First-principles data

Sr2Mn(BO3)2 (C2/m) (at 600 K) was studied in r2SCAN+U, where its κ$_{L}$,a equals 1.8 W m⁻¹ K⁻¹, its b-direction phonon thermal conductivity k$_{ph}$ equals 1.8 W m⁻¹ K⁻¹ and its κ$_{L}$ along c equals 1.6 W m⁻¹ K⁻¹. Within r2SCAN meta-GGA, LaY$_{2}$TaO$_{7}$ (Cmcm, orthorhombic) (temperature: 300 K) is found to have a κ$_{L}$,a of 3.7 W m⁻¹ K⁻¹, a b-direction phonon thermal conductivity k$_{ph}$ of 3.5 W m⁻¹ K⁻¹ and a κ$_{L}$ along c of 5.1 W m⁻¹ K⁻¹. Within r2SCAN+U, BaFeRhO$_{6}$ (P312, trigonal) (temperature: 300 K) is found to have a κ$_{L}$,a of 7.0 W m⁻¹ K⁻¹, a b-direction phonon thermal conductivity k$_{ph}$ of 7.0 W m⁻¹ K⁻¹ and a κ$_{L}$ along c of 3.1 W m⁻¹ K⁻¹. CuPtF6 (P-1) (at 600 K) was studied in r2SCAN meta-GGA, where its lattice contribution to the thermal conductivity equals 1.8 W m⁻¹ K⁻¹, its lattice thermal conductivity κ$_{l}$ in the absence of isotopic disorder equals 1.8 W m⁻¹ K⁻¹, its κ$_{L}$ at 100 nm grain size equals 1.6 W m⁻¹ K⁻¹, its thermal diffusivity α (lattice only) equals 0.54 mm²/s, its heat capacity at constant volume (C$_{v}$) equals 3.24 MJ/(m³ K) and its anharmonic phonon linewidth as a percentage of phonon frequency (weighted by heat capacity) equals 7.7. Within r2SCAN+rVV10, I-copper tungsten selenide (temperature: 600 K) is found to have a κ$_{L}$,a of 2.8 W m⁻¹ K⁻¹, a b-direction phonon thermal conductivity k$_{ph}$ of 2.8 W m⁻¹ K⁻¹ and a κ$_{L}$ along c of 0.64 W m⁻¹ K⁻¹. Within r2SCAN meta-GGA, NaGeSbO$_{5}$ (C2/c, monoclinic) (temperature: 300 K) is found to have a lattice contribution to the thermal conductivity of 3.8 W m⁻¹ K⁻¹, a lattice thermal conductivity κ$_{l}$ in the absence of isotopic disorder of 3.8 W m⁻¹ K⁻¹, a κ$_{L}$ at 100 nm grain size of 2.8 W m⁻¹ K⁻¹, a thermal diffusivity α (lattice only) of 1.5 mm²/s, a heat capacity at constant volume (C$_{v}$) of 2.48 MJ/(m³ K) and an anharmonic phonon linewidth as a percentage of phonon frequency (weighted by heat capacity) of 3.6. BaSrAuN (Cmcm) (at 300 K) was studied in r2SCAN+rVV10, where its lattice contribution to the thermal conductivity equals 1.1 W m⁻¹ K⁻¹, its lattice thermal conductivity κ$_{l}$ in the absence of isotopic disorder equals 1.1 W m⁻¹ K⁻¹, its κ$_{L}$ at 100 nm grain size equals 0.93 W m⁻¹ K⁻¹, its thermal diffusivity α (lattice only) equals 0.67 mm²/s, its heat capacity at constant volume (C$_{v}$) equals 1.57 MJ/(m³ K) and its anharmonic phonon linewidth as a percentage of phonon frequency (weighted by heat capacity) equals 5.2. NiV2O6 (C2/c) (at 600 K) was studied in r2SCAN+U, where its κ$_{L}$,a equals 1.7 W m⁻¹ K⁻¹, its b-direction phonon thermal conductivity k$_{ph}$ equals 1.8 W m⁻¹ K⁻¹ and its κ$_{L}$ along c equals 2.5 W m⁻¹ K⁻¹. Ta$_{5}$N$_{6}$ (P6$_{3}$/mcm, hexagonal) (temperature: 600 K) was studied in r2SCAN meta-GGA (remark: metallic, and in good metals electrons carry most of the heat; by r2SCAN, their part is 5.3 W/(m K) at 300 K; the lattice part leaves out scattering by electrons, so may be too high), where its κ$_{L}$,a equals 5.1 W m⁻¹ K⁻¹, its b-direction phonon thermal conductivity k$_{ph}$ equals 5.1 W m⁻¹ K⁻¹ and its κ$_{L}$ along c equals 3.8 W m⁻¹ K⁻¹. Within r2SCAN meta-GGA, BaAl$_{4}$O$_{7}$ (Pnma, orthorhombic) (temperature: 600 K) is found to have a κ$_{L}$,a of 1.7 W m⁻¹ K⁻¹, a b-direction phonon thermal conductivity k$_{ph}$ of 1.4 W m⁻¹ K⁻¹ and a κ$_{L}$ along c of 2.0 W m⁻¹ K⁻¹. Within r2SCAN+rVV10, SrAt2 (P-3m1) (at 300 K) is found to have a lattice contribution to the thermal conductivity of 0.89 W m⁻¹ K⁻¹, a lattice thermal conductivity κ$_{l}$ in the absence of isotopic disorder of 0.89 W m⁻¹ K⁻¹, a κ$_{L}$ at 100 nm grain size of 0.72 W m⁻¹ K⁻¹, a thermal diffusivity α (lattice only) of 1.0 mm²/s, a heat capacity at constant volume (C$_{v}$) of 0.85 MJ/(m³ K) and an anharmonic phonon linewidth as a percentage of phonon frequency (weighted by heat capacity) of 2.4. Within r2SCAN meta-GGA, Tb$_{2}$Ti$_{2}$O$_{5}$S$_{2}$ (I4/mmm, tetragonal) (temperature: 600 K) is found to have a lattice contribution to the thermal conductivity of 3.6 W m⁻¹ K⁻¹, a lattice thermal conductivity κ$_{l}$ in the absence of isotopic disorder of 3.6 W m⁻¹ K⁻¹, a κ$_{L}$ at 100 nm grain size of 2.9 W m⁻¹ K⁻¹, a thermal diffusivity α (lattice only) of 1.4 mm²/s, a heat capacity at constant volume (C$_{v}$) of 2.62 MJ/(m³ K) and an anharmonic phonon linewidth as a percentage of phonon frequency (weighted by heat capacity) of 6.9. Within r2SCAN+U, CoGaAlO$_{4}$ (P4$_{1}$, tetragonal) (temperature: 600 K) is found to have a κ$_{L}$,a of 11 W m⁻¹ K⁻¹, a b-direction phonon thermal conductivity k$_{ph}$ of 11 W m⁻¹ K⁻¹ and a κ$_{L}$ along c of 12 W m⁻¹ K⁻¹. 15R-ZnS (R3m) (at 300 K) was studied in r2SCAN meta-GGA, where its lattice contribution to the thermal conductivity equals 33 W m⁻¹ K⁻¹, its lattice thermal conductivity κ$_{l}$ in the absence of isotopic disorder equals 36 W m⁻¹ K⁻¹, its κ$_{L}$ at 100 nm grain size equals 9.9 W m⁻¹ K⁻¹, its thermal diffusivity α (lattice only) equals 17 mm²/s, its heat capacity at constant volume (C$_{v}$) equals 1.91 MJ/(m³ K) and its anharmonic phonon linewidth as a percentage of phonon frequency (weighted by heat capacity) equals 1.8. In experiments on ZnS (phase not stated), the thermal conductivity is 27 W/(m K) (polycrystal, CVD, multispectral grade). MgCdSe$_{2}$ (Pmc2$_{1}$, orthorhombic) (temperature: 300 K) was studied in r2SCAN+rVV10, where its lattice contribution to the thermal conductivity equals 5.2 W m⁻¹ K⁻¹, its lattice thermal conductivity κ$_{l}$ in the absence of isotopic disorder equals 5.4 W m⁻¹ K⁻¹, its κ$_{L}$ at 100 nm grain size equals 2.9 W m⁻¹ K⁻¹, its thermal diffusivity α (lattice only) equals 3.7 mm²/s, its heat capacity at constant volume (C$_{v}$) equals 1.43 MJ/(m³ K) and its anharmonic phonon linewidth as a percentage of phonon frequency (weighted by heat capacity) equals 1.2. Within r2SCAN meta-GGA, Co$_{4}$SnS$_{8}$ (F$\bar{4}$3m, cubic) (temperature: 600 K) is found to have a lattice contribution to the thermal conductivity of 6.3 W m⁻¹ K⁻¹, a lattice thermal conductivity κ$_{l}$ in the absence of isotopic disorder of 6.4 W m⁻¹ K⁻¹, a κ$_{L}$ at 100 nm grain size of 3.9 W m⁻¹ K⁻¹, a thermal diffusivity α (lattice only) of 2.8 mm²/s, a heat capacity at constant volume (C$_{v}$) of 2.25 MJ/(m³ K) and an anharmonic phonon linewidth as a percentage of phonon frequency (weighted by heat capacity) of 1.3. Sr$_{3}$Pt$_{2}$O$_{6}$ (C2/c, monoclinic) (temperature: 600 K) was studied in r2SCAN meta-GGA, where its lattice contribution to the thermal conductivity equals 2.5 W m⁻¹ K⁻¹, its lattice thermal conductivity κ$_{l}$ in the absence of isotopic disorder equals 2.5 W m⁻¹ K⁻¹, its κ$_{L}$ at 100 nm grain size equals 2.1 W m⁻¹ K⁻¹, its thermal diffusivity α (lattice only) equals 0.91 mm²/s, its heat capacity at constant volume (C$_{v}$) equals 2.71 MJ/(m³ K) and its anharmonic phonon linewidth as a percentage of phonon frequency (weighted by heat capacity) equals 3.3. LaGaOSe$_{2}$ (Pca2$_{1}$, orthorhombic) (temperature: 600 K) was studied in r2SCAN meta-GGA, where its κ$_{L}$,a equals 2.2 W m⁻¹ K⁻¹, its b-direction phonon thermal conductivity k$_{ph}$ equals 1.1 W m⁻¹ K⁻¹ and its κ$_{L}$ along c equals 2.6 W m⁻¹ K⁻¹. Within r2SCAN meta-GGA, Ga$_{8}$As$_{7}$N (F$\bar{4}$3m, cubic) (temperature: 300 K) (remark: metallic, and in good metals electrons carry most of the heat; the lattice part leaves out scattering by electrons, so may be too high) is found to have a lattice contribution to the thermal conductivity of 18 W m⁻¹ K⁻¹, a lattice thermal conductivity κ$_{l}$ in the absence of isotopic disorder of 18 W m⁻¹ K⁻¹, a κ$_{L}$ at 100 nm grain size of 8.1 W m⁻¹ K⁻¹, a thermal diffusivity α (lattice only) of 10 mm²/s, a heat capacity at constant volume (C$_{v}$) of 1.80 MJ/(m³ K) and an anharmonic phonon linewidth as a percentage of phonon frequency (weighted by heat capacity) of 0.77. AcBr$_{3}$ (actinium bromide) (P6$_{3}$/m, hexagonal) (temperature: 300 K) was studied in r2SCAN+rVV10, where its lattice contribution to the thermal conductivity equals 1.6 W m⁻¹ K⁻¹, its lattice thermal conductivity κ$_{l}$ in the absence of isotopic disorder equals 1.6 W m⁻¹ K⁻¹, its κ$_{L}$ at 100 nm grain size equals 1.3 W m⁻¹ K⁻¹, its thermal diffusivity α (lattice only) equals 1.3 mm²/s, its heat capacity at constant volume (C$_{v}$) equals 1.22 MJ/(m³ K) and its anharmonic phonon linewidth as a percentage of phonon frequency (weighted by heat capacity) equals 1.9. Within r2SCAN meta-GGA, Sr$_{4}$AlTaO$_{8}$ (Cmmm, orthorhombic) (temperature: 600 K) is found to have a κ$_{L}$,a of 3.5 W m⁻¹ K⁻¹, a b-direction phonon thermal conductivity k$_{ph}$ of 2.8 W m⁻¹ K⁻¹ and a κ$_{L}$ along c of 3.4 W m⁻¹ K⁻¹. Sc2VTe4 (Cm) (at 300 K) was studied in r2SCAN+rVV10, where its κ$_{L}$,a equals 3.6 W m⁻¹ K⁻¹, its b-direction phonon thermal conductivity k$_{ph}$ equals 5.5 W m⁻¹ K⁻¹ and its κ$_{L}$ along c equals 3.4 W m⁻¹ K⁻¹. Nb$_{2}$Co$_{2}$GaSb (I$\bar{4}$2d, tetragonal) (temperature: 600 K) was studied in r2SCAN meta-GGA, where its lattice contribution to the thermal conductivity equals 9.1 W m⁻¹ K⁻¹, its lattice thermal conductivity κ$_{l}$ in the absence of isotopic disorder equals 9.1 W m⁻¹ K⁻¹, its κ$_{L}$ at 100 nm grain size equals 6.7 W m⁻¹ K⁻¹, its thermal diffusivity α (lattice only) equals 3.7 mm²/s, its heat capacity at constant volume (C$_{v}$) equals 2.48 MJ/(m³ K) and its anharmonic phonon linewidth as a percentage of phonon frequency (weighted by heat capacity) equals 1.0. Na$_{2}$CoS$_{2}$ (Ibam, orthorhombic) (temperature: 300 K) was studied in r2SCAN meta-GGA, where its lattice contribution to the thermal conductivity equals 1.7 W m⁻¹ K⁻¹, its lattice thermal conductivity κ$_{l}$ in the absence of isotopic disorder equals 1.7 W m⁻¹ K⁻¹, its κ$_{L}$ at 100 nm grain size equals 1.4 W m⁻¹ K⁻¹, its thermal diffusivity α (lattice only) equals 0.91 mm²/s, its heat capacity at constant volume (C$_{v}$) equals 1.91 MJ/(m³ K) and its anharmonic phonon linewidth as a percentage of phonon frequency (weighted by heat capacity) equals 4.4.